DFT results

compound  symmetry  system  functional  computed band gap [eV]  expt.
TaSn  -  slab cut parallel to the (001) plane, roughly 11 Å in thickness, outermost Sn sites occupied by Pb  TM  0.00  -
FeIr4Rh3  No. 12  -  PBEsol+DMFT  0.00  -
Ba4MgIn  No. 123  -  HSE06  0.00  -
Gd2CoAl4Ge2  I4/mmm  (101) surface, 8.0 Å film  GGA-PBEsol  0.00  -
Zr4MoGa3  No. 140  -  HSE06  0.00  -
MgSnO2  No. 40  -  optB86b-vdW  2.22  -
(11-20)-oriented CaScSe2 surface  No. 166  5.9 Å thick film  r²SCAN  0.00  -
(010)-oriented cadmium diarsenide surface  No. 33  8.5 Å thick film  LDA  0.00  bulk CdAs2 (I4122): band gap 1.0 eV (approximate value, crystalline)
(100)-oriented LaGa3 surface  No. 12  10.9 Å thick film  PBEsol+D3(BJ)  0.00  -
(001)-oriented Ni4Al surface  No. 87  3.5 Å thick film  GGA-PBEsol  0.00  -
(010)-oriented Rb2Pd3S4 surface  No. 70  10.7 Å thick film  HSE06  0.00  -
layered perovskite distrontium ruthenate  No. 139  -  BEEF-vdW  0.00  -
tetragonal CsAgCl2  -  -  r2SCAN+D4  2.70  CsAgCl2 (Cmcm): optical gap 4.38 eV (powder, indirect, microcrystals grown with NaCl additive (Na/Ag = 0.5), Tauc plot)
HfZr2S3Se3  No. 146  nanosheet, number of layers: 2  HISS+SOC  1.59  -
(010)-oriented V3C surface  No. 63  12.6 Å thick film  HISS  0.00  -
(010)-oriented YNbN2O surface  No. 26  6.2 Å thick film  HISS  2.90  -
PdGeS3  No. 36  nanosheet, number of layers: 2  HSE12  2.17  -
RhMnSe4  No. 2  -  HSE06  0.00  -
(11-20)-oriented GaAl2N2P surface  No. 156  10.0 Å thick film  GGA-PBEsol  0.20  -
(010)-oriented ZrRhGe surface  No. 62  6.0 Å thick film  r²SCAN  0.00  -
KPbBr3  Cmcm  -  HSE12  3.94  -
(11-20)-oriented ordered Rb0.5Na0.5PbAs surface  No. 156  4.3 Å thick film  HISS  1.31  -
(11-20)-oriented FeCo7 surface  No. 187  3.7 Å thick film  HISS  0.00  -
Cd2ZnHg3S3Se3  No. 8  -  SOGGA11-X  2.50  -